DFT results

PbGe4STe4 in R3m; GGA-PBE; electron effective mass m*: 0.23 m0
orthorhombic AgFeF₄ in Cmmm, No. 65; GGA-PBEsol (remark: doubtful); electron effective mass m*: 5.35 m0
rhombohedral SiSn in R3m, No. 160, -2% equibiaxial strain in (0001); GGA-PBEsol (remark: doubtful); electron effective mass m*: 0.22 m0
rhombohedral ScInO₃ in R32, No. 155, +1% equibiaxial strain in (0001); GGA-PBE; electron effective mass m*: 0.33 m0
monoclinic lanthanum scandium oxide in C2/m, No. 12, -1.5% equibiaxial strain in (100); GGA-PBEsol; electron effective mass m*: 0.99 m0
β-YPS in C2/m, No. 12, strained +2.25% in shear between [010] and [100]; r²SCAN (remark: doubtful: the differences between the cells may be largely numerical noise or rounding); electron effective mass m*: 0.52 m0
monoclinic La₄O₃S₃ in P2/m, No. 10, P = 3 GPa; GGA-PBEsol; electron effective mass m*: 0.81 m0
alpha-anhydrous magnesium sulfate, uniaxial strain ε = -0.75% along [010]; LDA; electron effective mass m*: 0.50 m0